Calculated properties

r2SCAN predicts that strontium ruthenium iron boride (SrRuFeB$_{2}$) (space group I$\bar{4}$m2, no. 119) has a density of states N(E) averaged over approximately E$_{F}$ ± 0.2 eV of 0.225 states/eV per atom, a DOS spin polarization near E$_{F}$ of -60.12 % and a maximum site-projected spin moment of 1.944 Bohr magnetons. PBEsol predicts that AlGa$_{3}$N$_{3}$P (space group P3m1, no. 156) (remark: without LO-TO splitting) has a maximum zone-center phonon frequency (no LO-TO splitting) of 711 cm-1. r2SCAN+rVV10 gives tantalum ruthenium antimonide (TaRuSb) (space group F$\bar{4}$3m, no. 216) a cell volume per atom of 19.3 Å3/atom. r2SCAN gives ZrCuSn (space group P-6m2) (on the lattice of ZrCuGa) a product of resistivity and electron mean free path along the c direction of 25.38 10⁻¹⁶ Ω m². HSE06 gives scandium iron oxide (ScFeO$_{3}$) (space group Amm2, no. 38) (remark: not the ground state) a cell volume per atom of 12.8 Å3/atom. r2SCAN gives rubidium niobium fluoride (Rb$_{2}$NbF$_{4}$) (space group I4/mmm, no. 139) a density of states N(E) averaged over approximately E$_{F}$ ± 0.2 eV of 0.771 states/eV per atom. GW (G₀W₀@r2SCAN) predicts that Al3P2Sb (space group I-4m2) (+2% uniaxial strain along [001], other dimensions held) has a calculated electronic band gap of 1.69 eV. r2SCAN predicts that barium iridium phosphide (BaIr$_{2}$P$_{2}$) (space group I4/mmm, no. 139) has a product of resistivity and electron mean free path along the c direction of 15.83 10⁻¹⁶ Ω m².